First-principles data

Crystal & Space group & Case & Method & Remark & Result \\
\hline
monoclinic BeAs$_2$ (001) surface & P2$_1$/c, #14 & 11.0 Å film & optB86b-vdW & - & electron affinity χ 4.91 eV \\
TaWN & P3m1 & (11-20) surface, 6.1 Å film & DFT-PBEsol & - & average DOS within approximately ±0.2 eV of the Fermi level 0.465 states/eV per atom \\
zinc-blende GaSb & F-43m & W substituting for Ga, 1 in 16 & r2SCAN+rVV10 & doubtful: a missing or small moment may come from starting with too little spin, or none & net magnetic moment of the simulation cell (spin only) 1 μ_B; largest local magnetic moment (spin contribution) 0.719 μ_B \\
tetragonal Mg$_2$YPd$_3$ & P4/mmm, #123 & V$_{\mathrm{Y}}^{0}$ center, 24-atom cell, from the pure elements & DFT-HSE06 & doubtful: it includes the strain energy of another functional's geometry & defect formation energy 2.68 eV \\
Ni3Sn7 & Im-3m & - & DFT-PBEsol & doubtful & average DOS within approximately ±0.4 eV of the Fermi level 0.508 states/eV per atom \\
Ir3Co & I4/mmm & - & DFT-r2SCAN & - & net magnetic moment μ 0.66 Bohr magnetons per atom \\
tetragonal Fe$_3$Pt$_4$Cu & P4/mmm, #123 & - & rMS-RPBEl & - & average DOS within approximately ±0.4 eV of the Fermi level 0.651 states/eV per atom; electron spin polarization in an energy window around E$_F$ -31.38 %; largest local magnetic moment (spin contribution) 3.104 μ_B \\
trigonal MoRhCo$_2$ (11-20) surface & P3m1, #156 & 5.3 Å film & DFT-HSE06 & - & vacuum work function 4.20 eV \\